Computed values

At the PBEsol+DMFT level, an As_Sn center in Fe₂TlSnO₆ [R3] (substitution level 1/4) shows a largest lasting moment of a d shell in the paramagnet of 4.758 μB and a largest instantaneous moment of a d shell of 4.782 μB.